Simulation summary

crystal; symmetry; method; calculated band gap [eV]
Be10O16Si3; P-4, No. 81; DFT-HSE06; 8.35
AgCu3Na2O6; C2/m, No. 12; r2SCAN+U; 0.19